Calculated properties

Task: estimate the r²SCAN+rVV10 result for a C atom (in C14H17Ru; bonded to H, 2 C and Ru, and to Ta of the surface) of reacted Ru(EtCp)2 (split into C14H17Ru (on Ta) and H (on Ta)) on bare Ta(110) (coverage 0.81 per nm²) (remark: other products may be lower).
Answer: r(C-H) 1.14 Å, shortest C–C bond length 1.45 Å, length of the longest carbon–carbon bond 1.46 Å, r(C-Ru) 2.23 Å, d(C–Ta_surf) 2.44 Å and height along the surface normal, measured from the adsorbate-free slab's topmost heavy atom 2.6 Å

Task: estimate the r²SCAN+rVV10 result for a C atom (bonded to H and 2 C, and to Co of the surface) of intact adsorbed MgCp2 on bare Co(0001) (coverage 1.19 per nm²) (remark: partly dissociated, with a bond stretched by over 18%; at best metastable, as a reacted form is lower).
Answer: r(C-H) 1.11 Å, C-C bond distance 1.44 Å, d(C–Co_surf) 2.37 Å and height along the surface normal, measured from the adsorbate-free slab's topmost heavy atom 2.1 Å

Task: estimate the r²SCAN+rVV10 result for a C atom (bonded to 2 H, C and S) of intact adsorbed EtSH on hydroxylated monoclinic HfO2(-111) slab carrying 2.3 terminal OH groups, 2.3 bridging OH groups and 2.3 H2O molecules per square nanometer of surface (areal coverage of 0.76 per square nanometer).
Answer: r(C-H) 1.09 Å, C-C bond distance 1.51 Å, r(C-S) 1.83 Å and height along the surface normal, measured from the adsorbate-free slab's topmost heavy atom 1.5 Å

Task: estimate the r²SCAN+rVV10 result for a C atom (in a molecule with no bond to the surface; bonded to 2 H and 2 C) of intact adsorbed EtCOOH on silylated SiO2 (α-cristobalite, (101) face) with 2.4 –OSi(CH₃)₃ and 2.4 residual OH per nm² (areal coverage of 0.61 per square nanometer) (remark: one of several forms of this termination; at best metastable, as a reacted form is lower).
Answer: r(C-H) 1.09 Å, shortest C–C bond length 1.50 Å, length of the longest carbon–carbon bond 1.52 Å and height along the surface normal, measured from the adsorbate-free slab's topmost heavy atom 0.7 Å

Task: estimate the r²SCAN+rVV10 result for a C atom (bonded to 3 H and Si; one of 3 alike) of intact adsorbed SiMe3(NMe2) on clean InP(110) (areal coverage of 0.68 per square nanometer).
Answer: r(C-H) 1.09 Å, r(C-Si) 1.86 Å and height along the surface normal, measured from the adsorbate-free slab's topmost heavy atom 3.3 Å

Task: estimate the r²SCAN+rVV10 result for a C atom (bonded to H, 2 C and Ru; one of 7 alike) of intact adsorbed Ru(EtCp)2 on hydroxylated monoclinic ZrO2 (-111) facet with 4.5 μ-OH groups per nm² (areal coverage of 0.75 per square nanometer).
Answer: r(C-H) 1.08 Å, C-C bond distance 1.43 Å, r(C-Ru) 2.19 Å and height along the surface normal, measured from the adsorbate-free slab's topmost heavy atom 2.5 Å

Q: What does r²SCAN+rVV10 give for a C atom (bonded to H and 2 C; one of 2 alike) of intact adsorbed aniline on bare (11-20) face of 4H-SiC (areal coverage of 0.93 per square nanometer)?
A: The r(C-H) is 1.09 Å, the shortest C–C bond length is 1.34 Å, the length of the longest carbon–carbon bond is 1.51 Å and the height along the surface normal, measured from the adsorbate-free slab's topmost heavy atom is 2.4 Å.

Q: What does r²SCAN+rVV10 give for a C atom (bonded to 2 H, C and S) of intact adsorbed EtSH on pristine α-Al2O3(1-102) (areal coverage of 0.82 per square nanometer) (remark: at best metastable, as a reacted form is lower)?
A: The r(C-H) is 1.09 Å, the C-C bond distance is 1.52 Å, the r(C-S) is 1.83 Å and the height along the surface normal, measured from the adsorbate-free slab's topmost heavy atom is 2.9 Å.

Task: estimate the r²SCAN+rVV10 result for a C atom (bonded to 2 H, C and O) of intact adsorbed EtOH on bare (10-10)-oriented β-Si3N4 surface (areal coverage of 0.76 per square nanometer) (remark: a bond of the surface opens).
Answer: r(C-H) 1.09 Å, C-C bond distance 1.50 Å, r(C-O) 1.51 Å and height along the surface normal, measured from the adsorbate-free slab's topmost heavy atom 3.0 Å

Q: What does r²SCAN+rVV10 give for a C atom (in C2H6S; bonded to 2 H, C and S) of reacted EtSH (bonded to the surface, from which H2S came loose) on zinc-blende ZnS(110) with one H2S per outermost Zn, two thirds intact and one third as SH + H (areal coverage of 0.82 per square nanometer) (remark: the surface is metastable, as it has a lower form; other products may be lower)?
A: The r(C-H) is 1.09 Å, the C-C bond distance is 1.51 Å, the r(C-S) is 1.83 Å and the height along the surface normal, measured from the adsorbate-free slab's topmost heavy atom is 1.2 Å.

Task: estimate the r²SCAN+rVV10 result for a C atom (bonded to H and 2 C, and to Ti of the surface) of intact adsorbed pyrrole on clean (101)-oriented anatase-type TiO2 surface (areal coverage of 0.86 per square nanometer).
Answer: r(C-H) 1.08 Å, shortest C–C bond length 1.39 Å, length of the longest carbon–carbon bond 1.42 Å, d(C–Ti_surf) 2.74 Å and height along the surface normal, measured from the adsorbate-free slab's topmost heavy atom 2.0 Å

Task: estimate the r²SCAN+rVV10 result for a C atom (bonded to H and 2 C, and to Ga of the surface) of intact adsorbed acetylacetone (enol) on bare (010)-oriented β-Ga2O3 surface (areal coverage of 0.73 per square nanometer) (remark: the surface is metastable, as it has a lower form; at best metastable, as a reacted form is lower; a bond of the surface opens).
Answer: r(C-H) 1.09 Å, shortest C–C bond length 1.42 Å, length of the longest carbon–carbon bond 1.56 Å, d(C–Ga_surf) 2.06 Å and height along the surface normal, measured from the adsorbate-free slab's topmost heavy atom 1.8 Å

Task: estimate the r²SCAN+rVV10 result for a C atom (bonded to H and 2 C, and to 2 Mo of the surface) of intact adsorbed Mo(C6H6)2 on clean Mo(110) (areal coverage of 0.89 per square nanometer) (remark: partly dissociated, with a bond stretched by over 18%).
Answer: r(C-H) 1.12 Å, shortest C–C bond length 1.49 Å, length of the longest carbon–carbon bond 1.50 Å, min. C-Mo bond length (to surface) 2.40 Å, longest C–Mo(surf) bond length 2.46 Å and height along the surface normal, measured from the adsorbate-free slab's topmost heavy atom 1.8 Å

Task: estimate the r²SCAN+rVV10 result for a C atom (in C6H14N; bonded to H, N and 2 C; one of 2 alike) of the adsorbed product of the step SiH3* → SiH2* + H* (earlier: SiH3(NiPr2) dissociates at its bond to NiPr2) on clean TiN(100) (areal coverage of 0.86 per square nanometer) (remark: the product may have lower forms).
Answer: r(C-H) 1.10 Å, r(C-N) 1.47 Å, C-C bond distance 1.53 Å and height along the surface normal, measured from the adsorbate-free slab's topmost heavy atom 3.1 Å

Task: estimate the r²SCAN+rVV10 result for a C atom (in C2H5Zn; bonded to 2 H, C and Zn) of the adsorbed product of the step O-H* + ZnEt2 → O-ZnEt* + C2H6 on hydroxylated rutile SnO2(110), 4.7 OH_t and 4.7 OH_b per nm² (areal coverage of 0.78 per square nanometer) (remark: the product may have lower forms).
Answer: r(C-H) 1.09 Å, C-C bond distance 1.53 Å, r(C-Zn) 1.94 Å and height along the surface normal, measured from the adsorbate-free slab's topmost heavy atom 2.5 Å

Q: What does r²SCAN+rVV10 give for a C atom (bonded to H and 2 C; one of 3 alike) of intact adsorbed NiCp2 on clean CoSi2(111) surface with Si–Co–Si trilayer termination (areal coverage of 0.91 per square nanometer) (remark: partly dissociated, with a bond stretched by over 18%)?
A: The r(C-H) is 1.08 Å, the shortest C–C bond length is 1.40 Å, the length of the longest carbon–carbon bond is 1.41 Å and the height along the surface normal, measured from the adsorbate-free slab's topmost heavy atom is 3.3 Å.